SevenNet-l3i5 (machine-learned potential) gives Ni7Mo2 (space group C2/m) a shear modulus (VRH average) of 61.15 GPa, an E_Hill of 166.9 GPa, a polycrystalline Poisson's ratio ν (Hill average) of 0.365, a longitudinal wave speed cL in a polycrystal of 5.502 km s⁻¹, a polycrystalline transverse sound velocity of 2.540 km s⁻¹ and a Debye temperature ΘD from the average sound velocity of 374.9 K.

PET-MAD-S 1.6 (machine-learned potential) predicts that ZnSnPb2Se4 (space group P4/mmm) has a shear modulus (VRH average) of 23.56 GPa, an E_Hill of 60.72 GPa, a c11 of 79.06 GPa, a c12 of 46.08 GPa, a c13 of 17.54 GPa and a c33 of 110.0 GPa.

PET-OMat-S (machine-learned potential) predicts that CoIr2Hf4 (space group R-3m) has a shear modulus (VRH average) of 49.91 GPa, an E_Hill of 135.9 GPa, a c11 of 231.5 GPa, a c12 of 136.3 GPa, a c13 of 128.8 GPa and a c33 of 220.6 GPa.

r2SCAN+D3(BJ) gives HfS2 (space group P-3m1) (cell parameters taken from HfSe2) a shear modulus (VRH average) of 17.99 GPa, an E_Hill of 40.16 GPa, a c11 of 119.4 GPa, a c12 of 14.57 GPa and a c13 of -2.50 GPa.

PET-OMat-S (machine-learned potential) predicts that TiNaS2 (space group P-3m1) has a shear modulus (VRH average) of 35.16 GPa, an E_Hill of 86.64 GPa, a c11 of 99.60 GPa, a c12 of 22.59 GPa, a c13 of 32.51 GPa and a c33 of 112.9 GPa.

MACE-MPA-0 (machine-learned potential) predicts that Mo4W3Nb2 (space group P-3m1) has a shear modulus (VRH average) of 126.0 GPa, an E_Hill of 334.7 GPa, a c11 of 484.1 GPa, a c12 of 231.3 GPa, a c13 of 259.4 GPa and a c33 of 448.4 GPa.

PET-OMat-S (machine-learned potential) gives Ag5Ga2 (space group P-1) a shear modulus (VRH average) of 12.30 GPa, an E_Hill of 35.04 GPa, a polycrystalline Poisson's ratio ν (Hill average) of 0.424, a longitudinal wave speed cL in a polycrystal of 3.194 km s⁻¹, a polycrystalline transverse sound velocity of 1.160 km s⁻¹ and a Debye temperature ΘD from the average sound velocity of 150.8 K.

SevenNet-l3i5 (machine-learned potential) predicts that Al6CuRh5 (space group Cmmm) has a shear modulus (VRH average) of 32.44 GPa, an E_Hill of 92.03 GPa, a polycrystalline Poisson's ratio ν (Hill average) of 0.418, a longitudinal wave speed cL in a polycrystal of 5.536 km s⁻¹, a polycrystalline transverse sound velocity of 2.072 km s⁻¹ and a Debye temperature ΘD from the average sound velocity of 293.7 K.

PET-MAD-S 1.6 (machine-learned potential) gives Mo3Ta4 (space group P6/mmm) a shear modulus (VRH average) of 97.46 GPa, an E_Hill of 253.7 GPa, a c11 of 356.6 GPa, a c12 of 158.2 GPa, a c13 of 133.3 GPa and a c33 of 356.2 GPa.

PET-OMat-S (machine-learned potential) gives Nb5MnAu4 (space group P4/mmm) a shear modulus (VRH average) of 50.68 GPa, an E_Hill of 138.8 GPa, a c11 of 247.7 GPa, a c12 of 136.4 GPa, a c13 of 144.4 GPa and a c33 of 251.9 GPa.

r2SCAN predicts that AlAg4Sc5 (space group P4/mmm) has a shear modulus (VRH average) of 37.24 GPa, an E_Hill of 97.78 GPa, a c11 of 116.1 GPa, a c12 of 71.44 GPa, a c13 of 73.40 GPa and a c33 of 114.9 GPa.

r2SCAN gives CdK2Ge (space group Cmcm) a shear modulus (VRH average) of 9.92 GPa, an E_Hill of 25.06 GPa, a polycrystalline Poisson's ratio ν (Hill average) of 0.262, a longitudinal wave speed cL in a polycrystal of 3.076 km s⁻¹ and a polycrystalline transverse sound velocity of 1.746 km s⁻¹.